{"formula": "tetragonal Si₅CGe₄", "sg": "I4̄, #82", "xc": "PET-MAD-S 1.6 (machine-learned potential)", "C44 [GPa]": 80.80, "isotropic Poisson ratio (VRH)": 0.223, "empirically estimated Vickers hardness [GPa]": 9.873, "longitudinal acoustic velocity (polycrystalline average) [km s⁻¹]": 6.784, "transverse acoustic velocity vT in polycrystalline form [km s⁻¹]": 4.051, "Debye temperature derived from elastic moduli [K]": 505.1}
{"formula": "tetragonal MnTl₂Cl₂Br₄", "sg": "I4/mmm, #139", "case": "(101)-oriented surface, 17.1 Å film", "xc": "r2SCAN+rVV10", "magnetic moment [μ_B/atom]": 0.3}